Computed values

| Formula | System | Functional | Remark | log10(k′/s⁻¹), with k′ the pseudo-first-order rate constant at 100 Pa co-reactant and 200 °C | log10(k′/s⁻¹), with k′ the pseudo-first-order rate constant at 100 Pa co-reactant and 300 °C | log10(k′/s⁻¹), with k′ the pseudo-first-order rate constant at 100 Pa co-reactant and 400 °C |
|---|---|---|---|---|---|---|
| gas-phase reaction Sn(OtBu)4 + H2O → Sn(OH)(OtBu)3 + tBuOH | - | transition-state theory on PBE0-D3(BJ) | not checked against measurements; the saddle lies below the separated products; the barrier from the reactants' complex may be much higher | 1.3 | 1.5 | 1.6 |
| the gas-phase reaction B(OEt)3 + NH3 → B(NH2)(OEt)2 + EtOH | - | transition-state theory on CCSD(T)//PBE0-D3(BJ) | not checked against measurements; the barrier from the reactants' complex may be much higher | -9.7 | -7.5 | -6.0 |
| the gas-phase reaction SeCl2 + H2O → SeCl(OH) + HCl | - | transition-state theory on CCSD(T)//PBE0-D3(BJ) | not checked against measurements; the barrier from the reactants' complex may be much higher | -8.0 | -6.2 | -4.9 |
| gas-phase reaction AlH3(NEtMe2) + NH3 → AlH2(NH2)(NEtMe2) + H2 | - | transition-state theory on r2SCAN-D4//PBE0-D3(BJ) | not checked against measurements; the barrier from the reactants' complex may be much higher | -4.2 | -3.0 | -2.2 |
| the gas-phase reaction SiMe2(NMe2)2 + NH3 → SiMe2(NH2)(NMe2) + HNMe2 | - | transition-state theory on PBE0-D3(BJ) | not checked against measurements; the barrier from the reactants' complex may be much higher | -12.6 | -10.0 | -8.2 |
| gas-phase reaction Ti(OMe)4 + SiH4 → TiH(OMe)3 + SiH3(OMe) | - | transition-state theory on r2SCAN-D4//PBE0-D3(BJ) | not checked against measurements; the saddle lies below the separated products; a lower saddle may have been missed | -3.7 | -2.7 | -1.9 |
| gas-phase reaction WOF4 + SiH4 → W(O)HF3 + SiH3F | - | transition-state theory on CCSD(T)//PBE0-D3(BJ) | not checked against measurements | -8.0 | -6.1 | -4.7 |
| the gas-phase reaction Rh(thd)(CO)2 + H2 → RhH(CO)2 + Hthd | thd: 2,2,6,6-tetramethyl-3,5-heptanedionato | transition-state theory on ωB97M-V | not checked against measurements; the saddle lies below the separated products; oxidative addition wasn't searched | -8.6 | -6.3 | -4.7 |
| gas-phase reaction SiH3(NMe2) + HF → SiH2F(NMe2) + H2 | - | transition-state theory on CCSD(T)//PBE0-D3(BJ) | not checked against measurements; the barrier from the reactants' complex may be much higher | -10.0 | -7.8 | -6.3 |
| gas-phase reaction In(iPr-fmd)3 + H2O → In(OH)(iPr-fmd)2 + HiPr-fmd | iPr-fmd: N,N'-diisopropylformamidinato | transition-state theory on ωB97M(2)//ωB97M-V | not checked against measurements; the saddle lies below the separated products; the reactants first form a complex; the barrier from the reactants' complex may be much higher | 5.5 | 5.4 | 5.1 |
| gas-phase reaction ZrBr4 + H2O → ZrBr3(OH) + HBr | - | transition-state theory on r2SCAN-D4//PBE0-D3(BJ) | not checked against measurements; the saddle lies below the separated products; the barrier from the reactants' complex may be much higher | 1.7 | 2.1 | 2.3 |
| the gas-phase reaction VI4 + H2O → VI3(OH) + HI | - | transition-state theory on r2SCAN-D4//PBE0-D3(BJ) | not checked against measurements; the barrier from the reactants' complex may be much higher | -0.5 | 0.2 | 0.7 |
| gas-phase reaction Si(OtBu)4 + H2O → Si(OH)(OtBu)3 + tBuOH | - | transition-state theory on ωB97M(2)//PBE0-D3(BJ) | not checked against measurements; the barrier from the reactants' complex may be much higher | -12.6 | -10.0 | -8.1 |
| gas-phase reaction AlI3 + HF → AlFI2 + HI | - | transition-state theory on ωB97M(2)//PBE0-D3(BJ) | not checked against measurements; the reactants first form a complex; the barrier from the reactants' complex may be much higher | 5.4 | 5.0 | 4.8 |
| gas-phase reaction Ge(acac)2 + H2O → Ge(OH)(acac) + Hacac | acac: acetylacetonato | transition-state theory on ωB97M(2)//ωB97M-V | not checked against measurements; the barrier from the reactants' complex may be much higher | -1.9 | -1.1 | -0.5 |
| gas-phase reaction Ta(OEt)5 + H2S → Ta(OEt)4(SH) + EtOH | - | transition-state theory on ωB97M-V//PBE0-D3(BJ) | not checked against measurements; the saddle lies below the separated products; the barrier from the reactants' complex may be much higher | -0.2 | 0.2 | 0.4 |
| gas-phase reaction Ir(thd)(cod) + H2 → IrH(cod) + Hthd | cod: 1,5-cyclooctadiene, thd: 2,2,6,6-tetramethyl-3,5-heptanedionato | transition-state theory on r2SCAN-D4//ωB97M-V | not checked against measurements; the saddle lies below the separated products; oxidative addition wasn't searched | -9.9 | -6.2 | -3.7 |
| gas-phase reaction Te(OEt)2 + H2O → Te(OH)(OEt) + EtOH | - | transition-state theory on CCSD(T)//PBE0-D3(BJ) | not checked against measurements; the barrier from the reactants' complex may be much higher | -4.7 | -3.5 | -2.6 |
| the gas-phase reaction SiHCl3 + NH3 → SiHCl2(NH2) + HCl | - | transition-state theory on CCSD(T)//PBE0-D3(BJ) | not checked against measurements; the barrier from the reactants' complex may be much higher | -4.1 | -2.9 | -2.1 |
| the gas-phase reaction Hf(OiPr)4 + NH3 → Hf(NH2)(OiPr)3 + iPrOH | - | transition-state theory on ωB97M(2)//PBE0-D3(BJ) | not checked against measurements; the saddle lies below the separated products; the barrier from the reactants' complex may be much higher | -3.9 | -3.0 | -2.4 |
| gas-phase reaction Hf(MeCp)2Me(OMe) + H2O → Hf(MeCp)Me(OH)(OMe) + MeCpH | - | transition-state theory on ωB97M-V//PBE0-D3(BJ) | not checked against measurements; the barrier from the reactants' complex may be much higher | -6.9 | -5.3 | -4.2 |
| gas-phase reaction Sc(MeCp)3 + NH3 → Sc(MeCp)2(NH2) + MeCpH | - | transition-state theory on ωB97M-V//PBE0-D3(BJ) | not checked against measurements; the barrier from the reactants' complex may be much higher | -0.5 | 0.0 | 0.4 |
| the gas-phase reaction TaCl5 + NH3 → TaCl4(NH2) + HCl | - | transition-state theory on PBE0-D3(BJ) | not checked against measurements; the barrier from the reactants' complex may be much higher | -0.1 | 0.5 | 0.8 |
| gas-phase reaction Hf(OtBu)4 + H2O → Hf(OH)(OtBu)3 + tBuOH | - | transition-state theory on PBE0-D3(BJ) | not checked against measurements; the saddle lies below the separated products; the reactants first form a complex; the barrier from the reactants' complex may be much higher | 0.7 | 0.5 | 0.4 |
| the gas-phase reaction RuCp(allyl)(CO) + NH3 → Ru(allyl)(NH2)(CO) + CpH | - | transition-state theory on ωB97M(2)//PBE0-D3(BJ) | not checked against measurements; the saddle lies below the separated products; the barrier from the reactants' complex may be much higher | -19.4 | -15.6 | -12.9 |
| the gas-phase reaction Hf(MeCp)2Me(OMe) + NH3 → Hf(MeCp)Me(NH2)(OMe) + MeCpH | - | transition-state theory on ωB97M(2)//PBE0-D3(BJ) | not checked against measurements; the barrier from the reactants' complex may be much higher | -13.8 | -11.0 | -9.0 |
| gas-phase reaction VCp2 + NH3 → VCp(NH2) + CpH | - | transition-state theory on CCSD(T)//PBE0-D3(BJ) | not checked against measurements; the saddle lies below the separated products; the barrier from the reactants' complex may be much higher | -14.6 | -11.3 | -9.0 |
| gas-phase reaction Ir(MeCp)(chd) + H2O → Ir(OH)(chd) + MeCpH | chd: 1,3-cyclohexadiene | transition-state theory on CCSD(T)//PBE0-D3(BJ) | not checked against measurements; the saddle lies below the separated products; the barrier from the reactants' complex may be much higher | -16.4 | -13.2 | -10.9 |
| the gas-phase reaction AlMeCl2 + NH3 → AlCl2(NH2) + CH4 | - | transition-state theory on CCSD(T)//PBE0-D3(BJ) | not checked against measurements; the barrier from the reactants' complex may be much higher | 0.0 | 0.4 | 0.8 |
| gas-phase reaction MoMe6 + H2O → MoMe5(OH) + CH4 | - | transition-state theory on CCSD(T)//PBE0-D3(BJ) | not checked against measurements; the barrier from the reactants' complex may be much higher | -4.8 | -3.6 | -2.7 |
| gas-phase reaction Rh(MeCp)(chd) + NH3 → Rh(NH2)(chd) + MeCpH | chd: 1,3-cyclohexadiene | transition-state theory on CCSD(T)//PBE0-D3(BJ) | not checked against measurements; the saddle lies below the separated products; the barrier from the reactants' complex may be much higher | -16.7 | -13.4 | -11.0 |
| the gas-phase reaction NiCl2 + SiH4 → NiHCl + SiH3Cl | - | transition-state theory on ωB97M-V//PBE0-D3(BJ) | not checked against measurements; the saddle lies below the separated products; the program warned about an electronic state; oxidative addition wasn't searched | -1.9 | -0.8 | 0.0 |